Computed values

gallium monophosphide (F-43m), In substituting for Ga at an intrinsic stacking fault (ISF) on (111), charge 0, relative to its site in the bulk
functional: HSE06 on r²SCAN geometries (VASP)
remark: not checked against measurements
segregation energy in a hexagonally stacked layer 0.4 Å from the fault centre towards the cation face: -0.039 eV
site energy at 2.8 Å from the fault center toward the anion face (hexagonal stacking): -0.025 eV

LiPd (P-6m2)
functional: hybrid DFT (HSE06)
remark: not checked against measurements
areal ballistic conductance for transport normal to the (0001) plane: 0.274 ×10¹⁵ S/m²
areal ballistic conductance for transport normal to the (10-10) plane: 0.682 ×10¹⁵ S/m²
areal ballistic conductance for transport normal to the (11-20) plane: 0.730 ×10¹⁵ S/m²
areal ballistic conductance for transport normal to the (10-11) plane: 0.618 ×10¹⁵ S/m²
⟨G/A⟩ in the ballistic limit, averaged over all plane normals: 0.603 ×10¹⁵ S/m²

dried amorphous SiO2, with strained, exposed Si and 1.4 free OH per nm², surface O atom (bonded to Si, and to C of the adsorbate; 1.6 Å below the adsorbate-free surface's top heavy atom) beside reacted 3-hexyne (inserted into a surface Si-O bond), coverage 0.69 per nm²
functional: r²SCAN+rVV10
remark: one small patch, and a learned potential made the glass; the surface is metastable, as it has a lower form; other products may be lower
d(O–Si): 1.63 Å
O–C bond length to the adsorbate: 1.39 Å

isolated neutral He–Pb atom pair, lowest electronic state found, relative to the separate atoms
functional: scalar-relativistic Hartree-Fock
remark: not checked against measurements
interatomic potential energy U(r) at r = 0.35 Å: 765.2 eV
interatomic potential energy U(r) at r = 0.4 Å: 543.1 eV
interatomic potential energy U(r) at r = 0.45 Å: 394.0 eV
interatomic potential energy U(r) at r = 0.5 Å: 292.1 eV

the aqueous cleavage of the Si-O bond of Si(OSiH3)2(NH2)-OSiH3 (a cluster model of silicon oxynitride) by F⁻, 3 further explicit waters, etchant at 1 mol/L, an alternative to the lowest path found, associative path
functional: ωB97M-V/SMD//B3LYP-D4
remark: this method missed its lab check
ΔG‡ at 25 °C (maximum rise in G from the reactants or any prior minimum): 84.4 kJ mol⁻¹

Si(100) (2×1) reconstructed surface with every dimer atom capped by one H, reaction Si-H* + Si2H6 → Si-SiH3* + SiH4, 1.18 nm² cell
functional: r²SCAN+rVV10
remark: not checked against measurements
ΔEr for forming the adsorbed products from the non-interacting reactants: -0.45 eV
reaction energy from the separated reactants to the separated products: -0.29 eV
energy of desorption of the volatile product: 0.16 eV

adsorbed atomic P on Si-terminated NbSi₂(10-12)
functional: rev-vdW-DF2
remark: this method missed its lab check
E_f (vs. PH₃(g), H₂(g)): -1.44 eV

gas-phase reaction TeH(NHtBu) → TeH(NH2) + Me2C=CH2
functional: ωB97M(2)//PBE0-D3(BJ)
remark: not checked against measurements
ΔH_rxn at 298 K: 75.1 kJ mol⁻¹